With DFT (LDA), we obtain for a freestanding sheet of ordered In₀.₅Al₀.₂₅Ga₀.₂₅S₀.₇₅Se₀.₂₅ (remark: doubtful) an electron affinity χ of 4.6 eV.
With HSE12+SOC, we obtain for a (110)-oriented film of HfO₂ (~11 Å thick) an electron affinity χ of 1.3 eV.
Calculations on K2NiF4-type K₂ZnF₄ (100) (thickness t = 10.2 Å) with r2SCAN+D3(BJ) yield an electron affinity χ of 1.1 eV.
Calculations on a freestanding sheet of ordered In₀.₅Al₀.₅Cl₃ (C2, No. 5) (4L) with HISS yield an electron affinity χ of 3.5 eV.